Simulation summary

Task: estimate the DFT-HSE06 result for the (0 1 0) surface of As4La5P in No. 71 (6.1 Å thick).
Answer: calculated smallest direct gap 0.415 eV

Q: What does HSE03 give for the (11-20) surface of Al5P2Sb3 in No. 160 (4.2 Å thick)?
A: The calculated electronic band gap is 2.25 eV.

Task: estimate the DFT-PBEsol result for the (1 0 0) surface of AlIn4P4Sb in No. 119 (6.3 Å thick).
Answer: mean density of states in a window of roughly ±0.2 eV centred on EF 0.119 states/eV per atom

Task: estimate the HSEsol result for a film, in (11-20) orientation, of Ag3Pt (approximately 8 Å thick, {110} in cubic notation, with copper replacing the outermost silver) (remark: doubtful).
Answer: mean density of states in a window of roughly ±0.2 eV centred on EF 0.260 states/eV per atom